NaGeO6I in P312
functional: HSE06+BSE
lowest direct exciton binding energy: 1.490 eV
excitation energy of the lowest-lying bright excitonic state: 4.143 eV
n at 589 nm including e–h interaction: 1.870

SrZnOTe in P63mc, #186, biaxial ε_∥ = -0.75%, (10-10) plane
functional: DFT-r2SCAN
total (electronic + ionic) dielectric constant: 10.8

Si7C in I-42m, #121
functional: PET-OMAD-S (machine-learned potential)
V/N: 17.0 A^3/atom

gold niobium telluride Au3NbTe4 in P-43m, #215
functional: DFT (LDA)
remark: without LO-TO splitting
highest-frequency Γ mode without LO–TO splitting: 227 cm-1